According to r2SCAN, S diffusion along the coherent interface of Ir(111) with Ru(0001) (matched at 1:1 surface cells, rotated by 0°, Ru strained by 0.5% and 0.5%) (remark: this method missed its lab check; an idealized interface) has an activation energy for migration of the S–vacancy pair on Ir sites along [-101] of 1.91 eV, an activation energy for migration of the S–vacancy pair on Ir sites along [1-21] of 1.91 eV, a migration activation energy Em of interstitial(cy) S parallel to [-101] of 0.98 eV and a migration activation energy Em of interstitial(cy) S parallel to [1-21] of 0.98 eV.